Calculations on IrPTe (010) (space group Pca2₁) (t_film = 12.1 Å) with DFT (LDA) yield a VBM depth below vacuum of 5.3 eV.
With DFT-PBEsol, we obtain for the (010) surface of K2Ti2O5 (space group C2/m) (3.8 Å film) a VBM depth below vacuum of 4.7 eV.
With DFT-PBEsol, we obtain for Tl₂HgBr₄ (001) (space group C2/m) (t_film = 7.7 Å) a VBM depth below vacuum of 5.7 eV.
With DFT (LDA), we obtain for a neutral Se-on-Te antisite in a sheet of CuBiSeTe (32-atom cell) a VBM depth below vacuum of 5.2 eV.
With PBEsol+D3, we obtain for a 2D form of InSbSe (space group Pm) (4-layer slab) (remark: doubtful) a VBM depth below vacuum of 4.0 eV.
With HSEsol, we obtain for a 2D form of ZrSn₂Se₆ a VBM depth below vacuum of 6.8 eV.
With DFT-HSE06, we obtain for a (100) slab of BaGaAlTe₄ (~8 Å thick, indexed on the ordered crystal's axes) a VBM depth below vacuum of 5.9 eV.
With vdW-DF-C09, we obtain for SnGe₅ (100) (space group Cmc2₁) (H-capped slab of thickness 12.3 Å) a VBM depth below vacuum of 4.3 eV.